First-principles data

Formula	Space group	Case	Method	Remark	Result
monoclinic ZrO₂	-	Ag_{Zr}, lowest-energy configuration for each charge state	r²SCAN	not checked against measurements	relaxation volume ΔV_rel of the -2 charge state, Fermi energy at the valence band edge 6.5 Å³; V_rel (q = -2, E_F = CBM) 6.3 Å³
wurtzite ZnO	P6₃mc, no. 186	Fᵢ, ground-state configuration along the migration path	PBEsol	a rival form or path lies close; not checked against measurements	relaxation volume ΔV_rel of the -1 charge state, Fermi energy at the valence band edge 5.7 Å³; V_rel (q = -1, E_F = CBM) 4.1 Å³
alpha-quartz GeO2	P3121	vacancy of Ge next to interstitial H, in its lowest form at each charge	r²SCAN	not checked against measurements	relaxation volume ΔV_rel of the -1 charge state, Fermi energy at the valence band edge -15.2 Å³; V_rel (q = -1, E_F = CBM) -21.9 Å³; dΔE_f/dε for (001) in-plane biaxial strain (positive in tension), q = -1, ε_F = 0 at the VBM 98 meV/%; lowest slope of formation energy vs. tensile strain among defect orientations, uniaxial stress along [100], charge -1, Fermi level at the valence band maximum -23 meV/%; maximum strain derivative of the defect formation energy over orientations, uniaxial tension along [100], charge state -1, Fermi level at the VBM 105 meV/%
alpha-Al₂O₃	R3̄c, no. 167	Liᵢ, ground-state configuration along the migration path	PBEsol	a rival form or path lies close; not checked against measurements	relaxation volume ΔV_rel of the +1 charge state, Fermi energy at the valence band edge 4.1 Å³; V_rel (q = +1, E_F = CBM) 12.3 Å³
anatase TiO2	I41/amd	Co on Ti's site, in its lowest form at each charge	HSE06	not checked against measurements	relaxation volume ΔV_rel of the -1 charge state, Fermi energy at the valence band edge 0.7 Å³; V_rel (q = -1, E_F = CBM) 0.9 Å³
InGaZnO4	P2/m	interstitial Zn, with its cations ordered, in its lowest form at each charge	r²SCAN	the same atoms are lower as another defect; not checked against measurements	relaxation volume ΔV_rel of the +2 charge state, Fermi energy at the valence band edge 20.4 Å³; V_rel (q = +2, E_F = CBM) 26.8 Å³; dΔE_f/dε for (001) in-plane biaxial strain (positive in tension), q = +2, ε_F = 0 at the VBM 166 meV/%; ∂E_form/∂ε for [100] uniaxial loading with free lateral relaxation, tensile strain positive, charge +2, Fermi energy at the VBM 10 meV/%
monoclinic HfO2	P21/c	Ta on Hf's site, in its lowest form at each charge	DD-r²SCAN	not checked against measurements	relaxation volume ΔV_rel of the -1 charge state, Fermi energy at the valence band edge 3.0 Å³; V_rel (q = -1, E_F = CBM) 1.7 Å³
diamond cubic Si	Fd3̄m, no. 227	C_{Si}–Fᵢ, lowest-energy configuration for each charge state	r²SCAN	-	relaxation volume ΔV_rel of the +1 charge state, Fermi energy at the valence band edge -12.0 Å³; V_rel (q = +1, E_F = CBM) -14.8 Å³; minimum dE_f/dε over defect orientations for biaxial tensile strain in the (001) plane, q = +1, E_F at the VBM 73 meV/%; biaxial strain coefficient of the defect formation energy ((001) plane, tensile positive), highest value over all orientations, charge state +1, Fermi energy at the valence-band edge 101 meV/%; lowest slope of formation energy vs. tensile strain among defect orientations, uniaxial stress along [110], charge +1, Fermi level at the valence band maximum -10 meV/%; maximum strain derivative of the defect formation energy over orientations, uniaxial tension along [110], charge state +1, Fermi level at the VBM 89 meV/%
β-Ga2O3	C2/m	Ti on Ga's site next to interstitial O, in its lowest form at each charge	r²SCAN	not checked against measurements	relaxation volume ΔV_rel of the +1 charge state, Fermi energy at the valence band edge 7.9 Å³; V_rel (q = +1, E_F = CBM) 15.1 Å³; dΔE_f/dε for (001) in-plane biaxial strain (positive in tension), q = +1, ε_F = 0 at the VBM -111 meV/%; ∂E_form/∂ε for [100] uniaxial loading with free lateral relaxation, tensile strain positive, charge +1, Fermi energy at the VBM -3 meV/%
hcp Ru	P6₃/mmc, no. 194	vanadium on a lattice site	r²SCAN	the same calculation in PBEsol missed its lab check	defect relaxation volume -0.4 Å³; slope of the defect formation energy versus biaxial strain in the (001) plane (tensile positive) 20 meV/%; strain derivative of the defect formation energy under uniaxial tension along [100] 7 meV/%
Al	Fm-3m	vacancy of Al, in the lowest form on its migration path	PBEsol	this method missed its lab check	defect relaxation volume -4.9 Å³
fcc Rh	-	Si_{Rh}–Va_{Rh}, ground-state configuration along the migration path	PBEsol	this method missed its lab check	defect relaxation volume -6.2 Å³